r²SCAN+rVV10 predicts that the reaction OMe* + HfCl4 → Cl* + HfCl3(OMe) on low-cristobalite SiO<sub>2</sub>(101) carrying 4.9 surface-bound OCH<sub>3</sub> species per nm² (1.63 nm² surface unit cell) has a length of the new Cl-Si bond in the product of 2.03 Å.

transition-state theory on r²SCAN+rVV10 predicts that bis(ethylcyclopentadienyl)ruthenium adsorbed on a full inhibitor layer of butanethiol (bound by BuSH + NH2* → C4H9S* + NH3; 3.4 per nm²), less one molecule per cell, on Si(100)-(2×1), with one NH2 and one H on each dimer, and every NH2 on the same side of the row (1.18 nm² cell, gas at 10 Pa) (remark: not checked against measurements; crowded by its periodic images; with estimated vibrations) has a log10 of the equilibrium fractional coverage by the intact molecule, ignoring reactions (250 °C) of -4.7.

transition-state theory on r²SCAN+rVV10 predicts that the reaction [C6H7N]* + HfCl4 → [C6H7N]·HfCl4 at a full inhibitor layer of aniline (bound by aniline → aniline*; 3.3 per nm²) on F-terminated amorphous HfO<sub>2</sub> (6.7 F nm⁻²) (10 Pa gas pressure, 1.19 nm² cell) (remark: not checked against measurements; an unconfirmed saddle; one patch of a glass that a learned potential made; the slab has a lower form; with estimated vibrations) has a log10 of the prefactor of the reaction from the adsorbed state in s⁻¹ (250 °C) of 11.6.

transition-state theory on optB88-vdW//r²SCAN+rVV10 gives the reaction Ru(tmm)(CO)3 → Ru(tmm)(CO)2* + CO* (Ru(tmm)(CO)3 = tricarbonyl(trimethylenemethane)ruthenium) at a full inhibitor layer of CF3C2H4SH (bound by CF3C2H4SH → C3H4SF3* + ½ H2; 5.6 per nm²), less one molecule per cell, on bare TiN(100) slab (10 Pa gas pressure, 1.78 nm² cell) (remark: not checked against measurements; a structure isn't fully relaxed; from a constrained structure, not a true saddle; its electronic state is in doubt; with estimated vibrations) a Arrhenius activation energy of the reaction from the adsorbed state (250 °C) of 3.19 eV and a log10 of the rate constant of the reaction from the adsorbed state in s⁻¹ (250 °C) of -19.5.

transition-state theory on r²SCAN+rVV10 predicts that the reaction ZrCp(NMe2)3 → Zr(C5H5)(NMe2)2* + NMe2* (ZrCp(NMe2)3 = (cyclopentadienyl)tris(dimethylamido)zirconium) at a full inhibitor layer of butanethiol (bound by BuSH → C4H9S* + ½ H2; 6.1 per nm²) on clean (110) surface of tungsten (10 Pa gas pressure, 1.48 nm² cell) (remark: not checked against measurements; a surface atom is drawn up, over an unknown barrier; from a constrained structure, not a true saddle; with estimated vibrations) has a log10 of the prefactor of the reaction from the adsorbed state in s⁻¹ (250 °C) of 8.5 and a log10 of the rate constant of the reaction from the adsorbed state in s⁻¹ (250 °C) of -85.0.

RPBE//r²SCAN+rVV10 gives the reaction Ir(MeCp)(chd) → Ir(chd)* + MeCp* (Ir(MeCp)(chd) = (1,3-cyclohexadiene)(methylcyclopentadienyl)iridium) on clean (0001) surface of ruthenium (1.01 nm² surface unit cell) (remark: not checked against measurements) a reaction energy (from the separated reactants to the adsorbed products, with the surface annealed) of -1.02 eV.

transition-state theory on r²SCAN+rVV10 gives the reaction Ru(PhEt)(Et-chd) → RuC8H12* + C8H10* (Ru(PhEt)(Et-chd) = (1-ethyl-1,4-cyclohexadiene)(ethylbenzene)ruthenium) on clean (111) surface of copper (10 Pa gas pressure, 1.48 nm² cell) (remark: this method missed its lab check on sticking probabilities; a by-product's leaving isn't counted; a structure isn't fully relaxed; an approximate top, which may be no true saddle; the product can fall back, so it assumes a further step that takes 1 s; with estimated vibrations) a log10 of the net rate per site in s⁻¹, ignoring competing reactions (150 °C) of 2.7, a log10 of the net rate per site in s⁻¹, ignoring competing reactions (250 °C) of 2.9, a log10 of the net rate per site in s⁻¹, ignoring competing reactions (350 °C) of 1.0 and a log10 of the net rate per site in s⁻¹, ignoring competing reactions (450 °C) of -0.8.

ωB97M-V//r²SCAN+rVV10 gives the reaction Ru(tmm)(CO)3 → Ru(tmm)(CO)2* + CO (Ru(tmm)(CO)3 = tricarbonyl(trimethylenemethane)ruthenium) at a full inhibitor layer of aniline (bound by aniline → C6H6N* + H*; 2.7 per nm²) on bare a-Al<sub>2</sub>O<sub>3</sub> (1.11 nm² surface unit cell) (remark: not checked against measurements; one patch of a glass that a learned potential made) a reaction energy (from the separated reactants to the adsorbed products) of 1.32 eV and a reaction energy (from the separated reactants to the separated products) of 1.16 eV.